{"compound": "tetragonal Ba2 Cu2 La1 O8 V1", "space_group": "#123", "method": "DFT (r2SCAN)", "remark": "has imaginary modes; without LO-TO splitting", "maximum zone-center phonon frequency (no LO-TO splitting) [cm⁻¹]": 636}